Calculated properties

rMS-RPBEl predicts that vanadium tin sulfide (VSn$_{4}$S$_{10}$) (P$\bar{3}$m1, #164) has a calculated band gap E$_{g}$ of 0.00 eV.
r2SCAN predicts that copper cadmium gallium sulfide (CuCd$_{2}$GaS$_{4}$) (I$\bar{4}$2m, #121) has a calculated band gap E$_{g}$ of 0.98 eV.
r2SCAN+rVV10 predicts that manganese chloride (MnCl$_{2}$) (Cmc2$_{1}$, #36) has a calculated band gap E$_{g}$ of 3.07 eV.
r2SCAN+rVV10 gives C2 Pb1 Si1 (Pmm2, #25) (in the SnSiC$_{2}$ lattice) a calculated band gap E$_{g}$ of 0.00 eV.
GLLB-SC predicts that Sr2CaSe3 (Cmcm) (+3.38% shear strain between [001] and [010]) has a calculated band gap E$_{g}$ of 3.77 eV.
r2SCAN0 gives C$_{5}$H$_{13}$N$_{3}$O$_{3}$ (P$\bar{1}$, #2) (+1% isotropic strain within the (001) plane) a calculated band gap E$_{g}$ of 6.79 eV.
optB88-vdW gives potassium sodium tantalum oxide (KNaTa$_{2}$O$_{6}$) (Amm2, #38) a calculated band gap E$_{g}$ of 2.14 eV.
TM gives La1 Na1 O8 S1 Se1 (P3m1, #156) a calculated band gap E$_{g}$ of 4.22 eV.
PBEsol+DMFT predicts that C3 N3 Ta4 V2 (P3m1, #156) has a calculated band gap E$_{g}$ of 0.00 eV.
PBEsol gives the Ti-V-Cr compound Ti$_{3}$V$_{2}$Cr$_{3}$ (Immm, #71) a calculated band gap E$_{g}$ of 0.00 eV.
HSE06 gives As3 Ga3 In1 Sb1 (P1, #1) a calculated band gap E$_{g}$ of 0.64 eV.
HSE06 gives CuHgGe2P3As (P1) a calculated band gap E$_{g}$ of 0.00 eV.